DFT results

[HSE] Ba₃Ca₃BiSb₂H₃ (space group R32, no. 155): density = 4.733 g/cc, ⟨dNN⟩ = 2.729 Å, lattice constant a = 9.025 Å, unit-cell parameter c = 14.74 Å, average distance between Bi and its 3 nearest neighbours = 3.032 Å, average distance between Sb and its 3 nearest neighbours = 2.997 Å
[GGA-PBEsol] Na₃TaSe₂S₂ (space group Fmm2, no. 42): Voigt–Reuss–Hill shear modulus = 4.67 GPa, aggregate Young's modulus Y (VRH) = 13.07 GPa, max. Γ phonon freq. (computed cell) = 415.8 1/cm, mixing enthalpy with respect to I-42m Na₃TaS₄ and I-42m Na₃TaSe₄ = 0.431 meV atom⁻¹, ν_VRH = 0.399, isotropic aggregate VP = 2.900 km s⁻¹
[M06-SX] Ga₅AlP₄As₂ (space group P3m1, no. 156), -2% uniaxial strain along [11-20]: calculated bandgap energy = 0.96 eV
[vdW-DF-cx] BaSrPdAg (space group Amm2, no. 38), -2% biaxial strain in the (001) plane: density of states N(E) averaged over approximately EF ± 0.2 eV = 0.485 states/eV per atom, average band velocity magnitude at EF = 5.300 10⁵ m/s, E_strain = 4.851 meV atom⁻¹, half-trace of the in-plane stress tensor (compression negative) = -1.309 GPa